Simulation summary

According to PBE, As1 Si1 Zr1 (P4/nmm) has a volume of 18 Å³/atom. According to r2SCAN+rVV10, Li1 Mn1 S3 Sc1 (P6322) has a volume of 17 Å³/atom.